Crystal, Space group, Case, Functional, Remark, Result
FeCo3B4, #6, -, DFT (PBEsol), -, shear modulus 158 GPa; elastic modulus (E) 407 GPa
Ca7PbHf12O32, #8, -, DFT (r2SCAN), -, heat of formation -3.54 eV atom⁻¹
Y8BiSc7O24, #2, -, r²SCAN0, -, calculated band gap Eg 5.30 eV
NiAs-type ZrTe, -, (10-10) surface, r²SCAN+rVV10, -, work function 3.74 eV
Sr2TcO4, I4/mmm, -, DFT (r2SCAN), -, crystal density 5.73 g/cm³; energy relative to competing phases -19 meV/atom; E_coh 5.65 eV atom⁻¹
KCuPdSe5, #11, -, DFT (r2SCAN), -, crystal density 5.03 g/cm³; energy relative to competing phases -18 meV/atom; E_coh 3.18 eV atom⁻¹
LiCaSb, #62, -, DFT (r2SCAN), -, heat of formation -1.11 eV atom⁻¹
sulvanite Cu3TaTe4, -, (100) surface, RPBE, "on (100), C next to Cu, O to Cu and Te", activation barrier Ea for CO2(ads) dissociation calculated with the RPBE functional 2.78 eV; dissociative adsorption barrier of gas-phase CO2 (RPBE) 2.69 eV; RPBE dissociative adsorption energy of CO2 (adjacent fragments) 2.09 eV; DFT-RPBE transition state energy for dissociative chemisorption of CO2 2.69 eV